DFT results

At the DD-r2SCAN level, Be on C's site in 4H-SiC in P63mc (on the quasi-cubic site of C, net spin 0 μB at charge +4 and 1 μB at charge +3) (remark: it has rearranged away from the named sites; an unsure charge correction; such values missed their lab check) shows a structural relaxation energy of the q = +4 state from the atomic positions of the q = +3 state of 0.56 eV, a Huang–Rhys factor in charge state +4, starting from the geometry of charge state +3 of 12, an effective phonon frequency ħΩ for charge state +4 in the +4/+3 configuration coordinate diagram of 44 meV, a structural relaxation energy of the q = +3 state from the atomic positions of the q = +4 state of 0.52 eV, a Huang–Rhys factor in charge state +3, starting from the geometry of charge state +4 of 11 and an effective phonon frequency ħΩ for charge state +3 in the +4/+3 configuration coordinate diagram of 44 meV.
According to DD-r2SCAN, phosphorus on the hafnium site (PHf) in monoclinic HfO2 (net magnetization 0 μB (q = +1), 1 μB (q = 0), metastable geometry for q = +1) (remark: one charge is never the lowest (negative U); such values missed their lab check) has a structural relaxation energy of the q = +1 state from the atomic positions of the q = 0 state of 2.85 eV.
According to HSE06, gold on the silicon site (AuSi) in beta-Si3N4 (net magnetization 0 μB (q = -1), 1 μB (q = -2), metastable geometry for q = -2) (remark: the spin is unsure; such values missed their lab check) has a structural relaxation energy of the q = -1 state from the atomic positions of the q = -2 state of 0.63 eV, a Huang–Rhys factor in charge state -1, starting from the geometry of charge state -2 of 13, an effective phonon frequency ħΩ for charge state -1 in the -1/-2 configuration coordinate diagram of 38 meV, a structural relaxation energy of the q = -2 state from the atomic positions of the q = -1 state of 0.62 eV, a Huang–Rhys factor in charge state -2, starting from the geometry of charge state -1 of 13 and an effective phonon frequency ħΩ for charge state -2 in the -1/-2 configuration coordinate diagram of 37 meV.
At the r²SCAN level, a substitutional niobium impurity (NbSi) in Si-I (μ_tot(q = 0) = 1 μB, μ_tot(q = -1) = 2 μB) (remark: such values missed their lab check) shows a structural relaxation energy of the q = 0 state from the atomic positions of the q = -1 state of 0.03 eV, a Huang–Rhys factor in charge state 0, starting from the geometry of charge state -1 of 1.1, an effective phonon frequency ħΩ for charge state 0 in the 0/-1 configuration coordinate diagram of 26 meV, a structural relaxation energy of the q = -1 state from the atomic positions of the q = 0 state of 0.03 eV, a Huang–Rhys factor in charge state -1, starting from the geometry of charge state 0 of 1.1 and an effective phonon frequency ħΩ for charge state -1 in the 0/-1 configuration coordinate diagram of 26 meV.
At the DD-r2SCAN level, ruthenium on the gallium site (RuGa) in wurtzite GaN (μ_tot(q = +1) = 0 μB, μ_tot(q = 0) = 1 μB) (remark: such values missed their lab check) shows a structural relaxation energy of the q = +1 state from the atomic positions of the q = 0 state of 0.68 eV, a Huang–Rhys factor in charge state +1, starting from the geometry of charge state 0 of 13, an effective phonon frequency ħΩ for charge state +1 in the +1/0 configuration coordinate diagram of 46 meV, a structural relaxation energy of the q = 0 state from the atomic positions of the q = +1 state of 0.68 eV, a Huang–Rhys factor in charge state 0, starting from the geometry of charge state +1 of 14 and an effective phonon frequency ħΩ for charge state 0 in the +1/0 configuration coordinate diagram of 45 meV.
According to DD-r2SCAN, interstitial Ag in alpha-quartz SiO2 in P3221 (net spin 1 μB at charge 0 and 0 μB at charge -1, in a metastable form at charge 0) (remark: one charge is never the lowest (negative U); such values missed their lab check) has a structural relaxation energy of the q = 0 state from the atomic positions of the q = -1 state of 1.20 eV, a Huang–Rhys factor in charge state 0, starting from the geometry of charge state -1 of 29, an effective phonon frequency ħΩ for charge state 0 in the 0/-1 configuration coordinate diagram of 32 meV, a structural relaxation energy of the q = -1 state from the atomic positions of the q = 0 state of 1.32 eV, a Huang–Rhys factor in charge state -1, starting from the geometry of charge state 0 of 30 and an effective phonon frequency ħΩ for charge state -1 in the 0/-1 configuration coordinate diagram of 36 meV.